DFT results

Crystal	Symmetry	System	Method	Remark	Vacancy-induced Δμ_tot [μ_B]
BaCo2(AsO4)2 (BCAO)	R-3	neutral O vacancy defect (Vac_O)	r2SCAN+U	-	0.00
UZr2C3	Fddd	neutral C vacancy	r²SCAN	-	2.57
LiTlBr4	P21/c	neutral Tl vacancy	r2SCAN+rVV10	-	1
Ba2CdTe3 (barium cadmium telluride)	Pnma	neutral Te vacancy defect (Vac_Te)	r2SCAN+rVV10	-	0.00
Gd3Al5O12 (gadolinium aluminum garnet)	Ia-3d	neutral O vacancy defect (Vac_O)	r²SCAN	-	0.00
AgPt2SeS2	C2/m	neutral Ag vacancy	r2SCAN+rVV10	-	0.00
As4Mg9Te5Zn2	R-3m	neutral Te vacancy defect (Vac_Te)	r2SCAN+rVV10	-	0.00
Sc-Zn compound ScZn	Pm-3m	neutral Sc vacancy defect (Vac_Sc)	r²SCAN	-	0.00
Y2ScO4 (yttrium scandium oxide)	Cmc2_1	neutral O vacancy defect (Vac_O)	r²SCAN	-	0.00
Ba3FeN3 (barium iron nitride)	P6_3/m	neutral N vacancy defect (Vac_N)	r²SCAN	-	0.99
cubic perovskite BRh3Y	-	neutral B vacancy defect (Vac_B)	r²SCAN	-	-3.21
Al7AsCaCdMn11O48Si11	P1	neutral O vacancy defect (Vac_O)	r2SCAN+U	-	0.00
CaLu2HfSe6 (calcium lutetium hafnium selenide)	C2	neutral Se vacancy defect (Vac_Se)	r²SCAN	-	0.00
LiCdAl3P4 (lithium cadmium aluminum phosphide)	P-43m	neutral Cd vacancy defect (Vac_Cd)	r²SCAN	-	1.97
Sr14Ni7O27	Immm	neutral O vacancy	r²SCAN	-	0.36
DyTm3O6 (dysprosium thulium oxide)	R3	neutral O vacancy defect (Vac_O)	r²SCAN	4f moments left out	0.00